Q: What does r2SCAN ΔSCF on r2SCAN+rVV10 geometries give for an O atom (bonded to O, and to 2 Cu of the surface; one of 2 alike) of intact adsorbed O2 on Cu(111) (clean surface) (surface concentration Γ = 1.14 nm⁻²) (remark: not checked against measurements)?
A: The oxygen 1s core-electron binding energy shift (ΔCEBE) from O bonded to 2 H in gaseous H2O, after addition of the work function of the surface without adsorbate is -4.84 eV, the initial-state O 1s CLS vs O bonded to 2 H in H2O(g), after adding Φ of the adsorbate-free surface is 1.42 eV and the core-hole relaxation component of the oxygen 1s binding energy shift relative to O bonded to 2 H in an isolated H2O molecule, vacuum-aligned by adding the work function of the adsorbate-free slab is -6.26 eV.